formula, case, theory, remark, log₁₀ of the forward rate constant k_f (s⁻¹) at 200 °C, log₁₀ of the forward rate constant k_f (s⁻¹) at 300 °C, log₁₀ of the forward rate constant k_f (s⁻¹) at 400 °C, "log₁₀(k_−1/s⁻¹), reverse step, per site with θ = 1 for each reacting adsorbate, T = 300 °C"
reaction Ru(dmbd)(CO)2* → Ru(CO)2* + dmbd* on Ru(0001), "dmbd: 2,3-dimethylbutadiene", harmonic transition-state theory on r2SCAN+rVV10//rev-vdW-DF2, "the same calculation in rev-vdW-DF2 missed its lab check on barriers; an earlier saddle may be higher; only an estimate, as no saddle converged", 0.8, 3.2, 4.9, -0.7